At the r2SCAN+rVV10 level, the reaction Si-O + NH3 → Si-NH2 + H-O of one molecule with one Si-O bond in a-SiO$_{2}$ after densification (one typical bond, r = 1.61 Å, θ(Si–O–Si) = 148°, nearest neighbors of attacked Si: 4 O, of leaving O: 2 Si) (remark: this method missed its lab check on reaction energies; the glass is a bond-switching model; other bonds change too) shows a free energy of reaction (each gas at 1 bar, 25 °C) of 1.91 eV, a free energy of reaction (each gas at 1 bar, 400 °C) of 2.55 eV and a free energy of reaction (each gas at 1 bar, 900 °C) of 3.35 eV.

According to r2SCAN, F on the O site complexed with Y on the Hf site in monoclinic HfO$_{2}$ (P2$_{1}$/c, #14) (charge state 0, at the O site coordinated by 3 Hf at 2.04–2.14 Å) has a Bader charge of O (one atom 3.1 Å from the defect's centre) of -1.30 e, a Bader charge of O (mean over 2 atoms 3.3 Å from the defect's centre) of -1.35 e, a Bader charge of O (one atom 3.4 Å from the defect's centre) of -1.35 e, a Bader charge of O (one atom 3.5 Å from the defect's centre) of -1.30 e, a Bader charge of O (mean over 2 atoms 3.6 Å from the defect's centre) of -1.33 e and a Bader charge of O (one atom 4.8 Å from the defect's centre) of -1.34 e.